{"compound": "Al1 Ga3 N1 P3", "space_group": "Pmm2", "method": "mBEEF", "remark": "doubtful: it includes the strain energy of another functional's geometry", "ΔEf [eV atom⁻¹]": -0.51}
{"compound": "Cu2 In1 Pd3", "space_group": "P-3m1", "method": "MS0", "remark": "doubtful: it includes the strain energy of another functional's geometry", "ΔEf [eV atom⁻¹]": -0.07}
{"compound": "Br5 Cs1 Mg1 Rb2", "space_group": "Immm", "method": "PBEsol+D3(BJ)", "remark": "doubtful: it includes the strain energy of another functional's geometry", "ΔEf [eV atom⁻¹]": -1.94}
{"compound": "CdMgSSe", "space_group": "R3m", "method": "MACE-MPA-0 (machine-learned potential)", "ΔEf [eV atom⁻¹]": -0.98}
{"compound": "Al3 Ir2 Ni1 Ti3", "space_group": "P-62m", "method": "r2SCAN+rVV10", "ΔEf [eV atom⁻¹]": -0.85}
{"compound": "Ag2 Ge1 Hg1 S3 Te1", "space_group": "Cm", "method": "DFT-HSE06", "ΔEf [eV atom⁻¹]": -0.25}
{"compound": "Cd1 Pb1 Se2", "space_group": "P-4m2", "method": "DFT-HSE06", "ΔEf [eV atom⁻¹]": -0.55}
{"compound": "ScHOSe", "space_group": "P21/m", "method": "DFT-r2SCAN", "ΔEf [eV atom⁻¹]": -2.01}
{"compound": "CuAgGe4P6", "space_group": "Cm", "method": "DFT-r2SCAN", "ΔEf [eV atom⁻¹]": -0.07}
{"compound": "TaWNb2C4", "space_group": "Pmm2", "method": "DFT-PBEsol", "ΔEf [eV atom⁻¹]": -0.22}
{"compound": "Cs1 Li4 Rb1 Sb2", "space_group": "Pmm2", "method": "DFT-HSE06", "ΔEf [eV atom⁻¹]": -0.65}
{"compound": "TiRuCN", "space_group": "I-4m2", "method": "DFT-PBEsol", "ΔEf [eV atom⁻¹]": -0.36}
{"compound": "Nb3 W5", "space_group": "Pm", "method": "DFT-r2SCAN", "ΔEf [eV atom⁻¹]": 0.13}
{"compound": "SrMgAl2", "space_group": "R3m", "method": "r2SCAN+D3(BJ)", "ΔEf [eV atom⁻¹]": -0.07}
{"compound": "Cd1 Na2 S3 Se1 Sn1", "space_group": "P1", "method": "DFT-PBEsol", "ΔEf [eV atom⁻¹]": -0.77}
{"compound": "N1 Ti1 Zr3", "space_group": "Pm-3m", "method": "r2SCAN+D3(BJ)", "ΔEf [eV atom⁻¹]": -0.80}
{"compound": "Ba2 O6 Sc1 Zr1", "space_group": "Fm-3m", "method": "DFT-HSE06", "remark": "doubtful: it includes the strain energy of another functional's geometry", "ΔEf [eV atom⁻¹]": -3.14}
{"compound": "C1 N2 Zn1", "space_group": "I-42d", "method": "MS2", "remark": "doubtful: it includes the strain energy of another functional's geometry", "ΔEf [eV atom⁻¹]": 0.04}
{"compound": "C5 Ta2 W3", "space_group": "Amm2", "method": "MACE-MPA-0 (machine-learned potential)", "ΔEf [eV atom⁻¹]": -0.19}
{"compound": "Hf6 Mo2 Pd3 W1", "space_group": "Cmmm", "method": "r2SCAN+SOC", "ΔEf [eV atom⁻¹]": -0.42}
{"compound": "K2 Pd1 Pt2 Te4", "space_group": "Fmmm", "method": "r2SCAN+rVV10+SOC", "ΔEf [eV atom⁻¹]": -0.61}
{"compound": "RhGa2In", "space_group": "I-4m2", "method": "DFT-HSE06", "ΔEf [eV atom⁻¹]": -0.21}
{"compound": "TiMo3N4", "space_group": "P-3m1", "method": "DFT-r2SCAN", "ΔEf [eV atom⁻¹]": -0.81}
{"compound": "Ga5BN6", "space_group": "P3m1", "method": "DFT-HSE06", "remark": "doubtful: it includes the strain energy of another functional's geometry", "ΔEf [eV atom⁻¹]": -0.46}
{"compound": "Au1 Cs1 Pb1 Te2", "space_group": "Cmme", "method": "DFT (LDA)", "ΔEf [eV atom⁻¹]": -0.44}
{"compound": "Co2 Ge2 Si1", "space_group": "P-3m1", "method": "DFT (LDA)", "ΔEf [eV atom⁻¹]": -0.23}
{"compound": "Y2Sc2Si2N", "space_group": "I4/mmm", "method": "DFT-PBEsol", "ΔEf [eV atom⁻¹]": -1.19}
{"compound": "YScSeS", "space_group": "Pm", "method": "DFT-r2SCAN", "ΔEf [eV atom⁻¹]": -2.06}
{"compound": "Cr4Zn", "space_group": "I4/m", "method": "DFT-r2SCAN", "ΔEf [eV atom⁻¹]": 0.37}
{"compound": "Nb1 Pd1 Ta2", "space_group": "P4/mmm", "method": "DFT-PBEsol", "ΔEf [eV atom⁻¹]": -0.13}
{"compound": "CsRbK4Te2H2", "space_group": "I4/mmm", "method": "DFT-r2SCAN", "ΔEf [eV atom⁻¹]": -0.84}
{"compound": "LaGa3Al", "space_group": "I4mm", "method": "PET-OMAD-S (machine-learned potential)", "remark": "doubtful: it relaxed to a cell whose proportions differ from the given one's by over 8%", "ΔEf [eV atom⁻¹]": -0.40}